* 4H-SiC in P6_3mc, No. 186, pair made of antisite carbon on the silicon sublattice and a vanadium substitutional on silicon, 4H polytype, charge +1, on the Si site with 4 C at 1.88 to 1.89 Å and the Si site with 4 C at 1.89 to 1.90 Å: r²SCAN (remark: such values missed their lab check; the frozen core may make Si's shifts 10 to 20% too large) ΔE_B(Si 2p) relative to the perfect crystal (initial state, mean of 2 atoms 2.6 Å from the defect centre) 0.53 eV, ΔE_B(Si 2p) relative to the perfect crystal (initial state, mean of 4 atoms 4.0 Å from the defect centre) 0.29 eV, defect-induced change in the 2p binding energy of one silicon atom 4.5 Å from the center of the defect (initial-state model, relative to the perfect crystal) 0.24 eV